Simulation summary

We ran LDA on Rb2Au2Se3S (Amm2) and found that its mixing energy relative to RbAuS₂ and RbAuSe₂ in the P4/mbm structure is 2.508 meV atom⁻¹.